{"compound": "orthorhombic NbGe", "space_group": "Immm", "method": "DFT (PBEsol)", "bulk modulus [GPa]": 158}